First-principles data

We ran DFT (LDA) on wurtzite ZnO with Ca on 25% of the cation sites ((0001) film at -3% biaxial strain, one quasi-random Zn36Ca12O48 cell) (remark: not checked against measurements) and found that its longitudinal sound speed along c at open circuit is 6.50 km/s.